Within HSE06 (relaxed in HSE06), an O vacancy in amorphous InGaZnO4 of low density (5.53 g/cm³) (168-atom sample no. 3) (remark: a learned potential made the glass; not checked against measurements; corrected for the glass's own relaxation) is found to have a long-range migration barrier from the deepest site (charge +2) of 1.26 eV.

an O vacancy in amorphous In-Ga-Zn oxide (In:Ga:Zn = 1:3:2) (168-atom sample no. 8) was studied in r2SCAN (remark: a learned potential made the glass; not checked against measurements), where its long-range migration barrier from the deepest site (charge +2) equals 1.54 eV.

Within HSE06, an O vacancy in amorphous In-Ga oxide (In:Ga = 1:2) (mean over samples) (remark: a learned potential made the glass; not checked against measurements) is found to have a long-range migration barrier from the deepest site (charge +2) of 1.55 eV.

hydrogen interstitial defect in a-In-Zn-O, In/Zn = 1/2 (156-atom sample no. 5) was studied in HSE06 (remark: a learned potential made the glass; the activation energy is too high, to judge by measurements), where its long-range migration barrier from the deepest site (charge +1) equals 1.34 eV.